Computed values

| crystal | symmetry | system | method | Bader partial charge q on one sulfur atom lying 0.9 Å from the defect center [e] | average partial charge from Bader analysis of 3 molybdenum atoms 2.0 Å away from the defect center [e] | average partial charge from Bader analysis of 2 sulfur atoms 3.3 Å away from the defect center [e] | average partial charge from Bader analysis of 2 sulfur atoms 3.4 Å away from the defect center [e] | average partial charge from Bader analysis of 6 sulfur atoms 3.8 Å away from the defect center [e] | average partial charge from Bader analysis of 3 sulfur atoms 4.5 Å away from the defect center [e] |
|---|---|---|---|---|---|---|---|---|---|
| 2H-MoS2 | P63/mmc | Se on S's site next to interstitial H, 2H polytype, at the measured lattice, charge +1 | r2SCAN | -0.51 | 1.19 | -0.62 | -0.62 | -0.61 | -0.66 |